{"compound": "Mo3S3Se2Te", "space_group": "#156", "system": "neutral tellurium self-interstitial (Te_i), calculated in a cell of 36 atoms", "method": "rVV10", "remark": "doubtful", "total spin moment ms of the cell [μB]": 0.124, "largest atomic spin magnetic moment [μB]": 0.036}
{"compound": "Sc2CrH6", "space_group": "#225", "system": "vanadium-on-chromium substitution, 1 in every 4 substituted", "method": "r²SCAN+rVV10", "total spin moment ms of the cell [μB]": 1, "largest atomic spin magnetic moment [μB]": 0.623}
{"compound": "GeS2O8", "space_group": "#12", "system": "neutral lithium interstitial (Li_i), calculated in a cell of 33 atoms", "method": "r²SCAN+D3(BJ)", "total spin moment ms of the cell [μB]": 1, "largest atomic spin magnetic moment [μB]": 0.311}
{"compound": "SrMg2H6", "space_group": "#123", "system": "neutral magnesium vacancy (V_Mg), calculated in a cell of 72 atoms", "method": "DFT (r2SCAN)", "remark": "doubtful: the moment doesn't fit the electron count, so bands are partly filled on this k-mesh", "total spin moment ms of the cell [μB]": 0.963, "largest atomic spin magnetic moment [μB]": 0.702}
{"compound": "AgNCO", "space_group": "#63", "system": "silicon-on-oxygen substitution (Si_O), 8.33% Si doping", "method": "r²SCAN+rVV10", "total spin moment ms of the cell [μB]": 2, "largest atomic spin magnetic moment [μB]": 0.168}
{"compound": "RbCdIrCl6", "space_group": "#149", "system": "neutral fluorine interstitial (F_i), calculated in a cell of 27 atoms", "method": "N12", "total spin moment ms of the cell [μB]": 1, "largest atomic spin magnetic moment [μB]": 0.260}
{"compound": "In4Se3S", "space_group": "P63mc", "system": "As substituting for S, 1 in 6", "method": "r²SCAN+D3(BJ)", "remark": "doubtful", "total spin moment ms of the cell [μB]": 0.125, "largest atomic spin magnetic moment [μB]": 0.041}
{"compound": "FrLiPo", "space_group": "P4/nmm", "system": "neutral H interstitial, 24-atom cell", "method": "optB86b-vdW", "remark": "doubtful: the moment doesn't fit the electron count, so bands are partly filled on this k-mesh", "total spin moment ms of the cell [μB]": 0.846, "largest atomic spin magnetic moment [μB]": 0.123}
{"compound": "HfTiO4 (hafnium titanate)", "space_group": "#30", "system": "neutral titanium self-interstitial (Ti_i), calculated in a cell of 24 atoms", "method": "DFT (PBEsol)", "remark": "doubtful", "total spin moment ms of the cell [μB]": 0.409, "largest atomic spin magnetic moment [μB]": 0.203}
{"compound": "MgCdS2", "space_group": "#115", "system": "gold-on-magnesium substitution (Au_Mg), 1 in every 8 substituted", "method": "OFR2", "total spin moment ms of the cell [μB]": 1, "largest atomic spin magnetic moment [μB]": 0.284}
{"compound": "triclinic cupric tungstate", "system": "iridium-on-tungsten substitution (Ir_W), 1 in every 4 substituted", "method": "BEEF-vdW", "remark": "not the ground state; doubtful: the moment doesn't fit the electron count, so bands are partly filled on this k-mesh", "total spin moment ms of the cell [μB]": 2.58, "largest atomic spin magnetic moment [μB]": 0.581}
{"compound": "H3OBr", "system": "neutral hydrogen vacancy (V_H) in a sheet, calculated in a cell of 35 atoms", "method": "DFT (PBEsol)", "total spin moment ms of the cell [μB]": 1, "largest atomic spin magnetic moment [μB]": 0.354}
{"compound": "AuAgF6", "space_group": "#148", "system": "mercury-on-gold substitution (Hg_Au), 1 in every 4 substituted", "method": "HLE17", "remark": "doubtful: the moment doesn't fit the electron count, so bands are partly filled on this k-mesh", "total spin moment ms of the cell [μB]": 2.482, "largest atomic spin magnetic moment [μB]": 0.328}
{"compound": "KPbP", "space_group": "#186", "system": "carbon-on-phosphorus substitution (C_P), 12.5% C doping", "method": "DFT (r2SCAN)", "total spin moment ms of the cell [μB]": 1}
{"compound": "Ni2CuIn2", "space_group": "#164", "system": "cobalt-on-copper substitution (Co_Cu), 1 in every 6 substituted", "method": "hybrid DFT (HSE06)", "remark": "doubtful", "total spin moment ms of the cell [μB]": 2.512}
{"compound": "MgZrTiO5", "space_group": "Cm", "system": "neutral Zr vacancy (site 2 of 2), 48-atom cell", "method": "MS1", "total spin moment ms of the cell [μB]": 4, "largest atomic spin magnetic moment [μB]": 0.620}
{"compound": "Ti2Sn3S8Se2", "space_group": "#156", "system": "neutral tin-on-titanium antisite (Sn_Ti) (site 2 of 2), calculated in a cell of 45 atoms", "method": "rVV10", "total spin moment ms of the cell [μB]": 0.099, "largest atomic spin magnetic moment [μB]": 0.030}
{"compound": "La2Ru3Co", "space_group": "#166", "system": "yttrium-on-lanthanum substitution (Y_La), 1 in every 8 substituted", "method": "DFT (r2SCAN)", "remark": "doubtful", "total spin moment ms of the cell [μB]": 3.448}
{"compound": "beta-plumbic oxide", "space_group": "#136", "system": "copper-on-lead substitution (Cu_Pb), 1 in every 8 substituted", "method": "r²SCAN+rVV10", "remark": "doubtful: the moment doesn't fit the electron count, so bands are partly filled on this k-mesh", "total spin moment ms of the cell [μB]": 0.531, "largest atomic spin magnetic moment [μB]": 0.242}
{"compound": "RbKNaSb", "space_group": "#216", "system": "neutral potassium vacancy (V_K), calculated in a cell of 32 atoms", "method": "PBEsol+D4", "remark": "doubtful: the moment doesn't fit the electron count, so bands are partly filled on this k-mesh", "total spin moment ms of the cell [μB]": 0.773, "largest atomic spin magnetic moment [μB]": 0.076}
{"compound": "Ga2AlBN4", "space_group": "#111", "system": "neutral nitrogen self-interstitial (N_i), calculated in a cell of 32 atoms", "method": "DFT-LDA", "total spin moment ms of the cell [μB]": 1, "largest atomic spin magnetic moment [μB]": 0.508}
{"compound": "2H-stannic sulfide", "space_group": "#164", "system": "manganese-on-tin substitution (Mn_Sn), 1 in every 9 substituted", "method": "DFT (r2SCAN)", "total spin moment ms of the cell [μB]": 3, "largest atomic spin magnetic moment [μB]": 3.213}
{"compound": "Fe6CoPd3Ni2", "space_group": "#99", "system": "lithium-on-palladium substitution (Li_Pd) (site 2 of 3), 8.33% Li doping", "method": "DFT (PBEsol)", "remark": "doubtful: the k-mesh, or the interpolation on it, may be too coarse", "total spin moment ms of the cell [μB]": 81.02}
{"compound": "InAsS3", "space_group": "#62", "system": "silicon-on-arsenic substitution (Si_As), 1 in every 8 substituted", "method": "rVV10", "remark": "doubtful", "total spin moment ms of the cell [μB]": 0.261, "largest atomic spin magnetic moment [μB]": 0.026}